Computed values

Q: What does r2SCAN meta-GGA give for Li2PuAsN (I4/mcm)?
A: The maximum integrated spin magnetization within an atomic sphere is 3.77 μ_B.

Task: estimate the r2SCAN meta-GGA result for monoclinic NaLiAl<sub>4</sub>Si<sub>2</sub>O<sub>10</sub>(OH)<sub>2</sub> (#5).
Answer: V/N 9.9 Å³ per atom

Task: estimate the r2SCAN meta-GGA result for Ta7Fe3B8 (P6/mmm).
Answer: g(E<sub>F</sub>) 0.23 per eV per atom

Q: What does r²SCAN+rVV10 give for orthorhombic Y<sub>2</sub>MgSe<sub>4</sub> (#62)?
A: The a-axis hole mass m<sub>h</sub>,a is 0.36 m_0, the b-axis hole mass m<sub>h</sub>,b is 0.79 m_0 and the hole effective mass along the c axis is 1.2 m_0.

Task: estimate the r2SCAN meta-GGA result for monoclinic NpTaO<sub>5</sub> (#15).
Answer: calculated minimum direct energy gap 1.38 eV and calculated band gap with SOC 1.21 eV

Task: estimate the r2SCAN meta-GGA result for orthorhombic BaSrCu<sub>4</sub> (#71).
Answer: ρλ along the worst axis 25.8 ×10⁻¹⁶ Ω m²

Q: What does r2SCAN meta-GGA give for tetragonal ZrTaFe<sub>2</sub> (#123)?
A: The shear modulus of elasticity is 62.8 GPa, the modulus of elasticity in tension is 168 GPa, the ν is 0.34, the theoretical density is 10.5 g/cc, the bulk modulus (K) is 170 GPa and the universal elastic anisotropy (A<sub>U</sub>) is 0.44.

Task: estimate the r2SCAN meta-GGA result for tetragonal Mg<sub>2</sub>Au<sub>2</sub>Sn (#127).
Answer: ΔE<sub>f</sub> -0.44 eV/atom

Q: What does r²SCAN+rVV10 give for monoclinic C<sub>18</sub>H<sub>19</sub>BrO<sub>2</sub> (#4)?
A: The formation energy relative to the convex hull is 169 meV per atom, the atomisation energy per atom is 4.89 eV/atom and the theoretical density is 1.61 g/cc.

Task: estimate the r2SCAN meta-GGA result for monoclinic Ca<sub>5</sub>Co<sub>2</sub>N<sub>6</sub> (#15).
Answer: V/N 14.3 Å³ per atom

Q: What does r2SCAN meta-GGA give for cubic BaPtIn (#198)?
A: The calculated band gap with SOC is 0.00 eV.

Q: What does r²SCAN+U give for rhombohedral NaV<sub>3</sub>(SO<sub>4</sub>)<sub>2</sub>(OH)<sub>6</sub> (#166)?
A: The electron effective mass is 7.30 m_0.

Q: What does r2SCAN meta-GGA give for monoclinic Y<sub>4</sub>ZnPSe<sub>2</sub> (#10)?
A: The yttrium 4d occupation number per atom is 2.2, the mean energy of the filled yttrium 4d states measured from the Fermi level is -2.58 eV, the zinc 3d occupation number per atom is 9.9, the mean energy of the filled zinc 3d states measured from the Fermi level is -7.22 eV, the phosphorus 3p occupation number per atom is 4.0 and the mean energy of the filled phosphorus 3p states measured from the Fermi level is -2.98 eV.

Task: estimate the r²SCAN+U result for monoclinic Ca<sub>2</sub>MnScO<sub>6</sub> (#14).
Answer: V/N 11.4 Å³ per atom

Task: estimate the r2SCAN meta-GGA result for α-NaCuPO<sub>4</sub>.
Answer: separation of the two highest valence bands in the VBM spin channel 0.00 eV

Task: estimate the r²SCAN shifted to the HSE06 gap result for RbSrPO4 (P21/m).
Answer: photon energy hν at the 1 per micron onset of direct absorption 7.54 eV, calculated absorption onset energy minus bandgap 1.00 eV, photon energy hν at the 10 per micron onset of direct absorption 8.15 eV, α at 589 nm (direct transitions only) 0.00 per μm and ideal PCE at 0.5 μm absorber thickness (direct transitions only) 0.0 %

Q: What does r²SCAN+U+rVV10 give for monoclinic CsTlMn<sub>2</sub>Cl<sub>6</sub> (#15)?
A: The site-averaged Mn spin moment (incl. induced contributions) is 5 μ_B.

Task: estimate the r2SCAN meta-GGA result for orthorhombic ZrTiTe (#62).
Answer: mean imaginary part of the interband dielectric function from 800 to 2500 nm 43

Task: estimate the r²SCAN+rVV10 result for orthorhombic La<sub>3</sub>RuTe (#62).
Answer: PDOS(E<sub>F</sub>) of lanthanum 5d orbitals per eV per atom of La 0.96, PDOS(E<sub>F</sub>) of lanthanum 4f orbitals per eV per atom of La 0.096, PDOS(E<sub>F</sub>) of ruthenium 4d orbitals per eV per atom of Ru 0.25, PDOS(E<sub>F</sub>) of tellurium 5s orbitals per eV per atom of Te 0.010 and PDOS(E<sub>F</sub>) of tellurium 5p orbitals per eV per atom of Te 0.081

Q: What does r2SCAN meta-GGA give for orthorhombic VFeB<sub>3</sub> (#63)?
A: The principal component of the electric field gradient at the vanadium site is 1.56 ×10²¹ V/m², the η<sub>Q</sub>(V) is 0.33, the V NQCC (absolute value) is 1.96 MHz, the frequency of the uppermost V NQR line is 0.415 MHz, the principal component of the electric field gradient at the iron site is -5.35 ×10²¹ V/m² and the η<sub>Q</sub>(Fe) is 0.07.

Q: What does r2SCAN meta-GGA give for cubic Hf<sub>4</sub>Co<sub>7</sub>Si<sub>6</sub> (#229)?
A: The bare Drude plasma energy is 1.40 eV, the lowest bulk plasmon energy is 20.37 eV, the solar absorptance α<sub>s</sub> (opaque) is 46 %, the visible light transmittance of a 10 nm film is 21 % and the mean imaginary part of the interband dielectric function from 800 to 2500 nm is 18.

Q: What does r2SCAN meta-GGA give for tetragonal ZrFeCoGe<sub>2</sub> (#119)?
A: The V/N is 15.1 Å³ per atom.

Task: estimate the r²SCAN+U result for cubic Ba<sub>4</sub>CeV<sub>3</sub>O<sub>12</sub> (#229).
Answer: shortest V–O distance 1.88 Å, shortest Ce–O distance 2.19 Å and shortest Ba–O distance 2.88 Å

Q: What does r2SCAN meta-GGA give for hexagonal Pt<sub>9</sub>Ga<sub>3</sub>B<sub>4</sub> (#190)?
A: The imaginary part of the interband dielectric function at 3 eV is 14 and the imaginary part of the interband dielectric function at 5 eV is 11.